Computed values

[DFT-PBEsol] CrPt (P4/mmm, tetragonal), uniaxially strained by -1% along [001]: strain averaged over the two transverse directions = 0.279 %
[hybrid DFT (HSE06)] Cd2HfTiO6 (R3, rhombohedral), uniaxially strained by -3% along [0001]: strain averaged over the two transverse directions = 0.661 %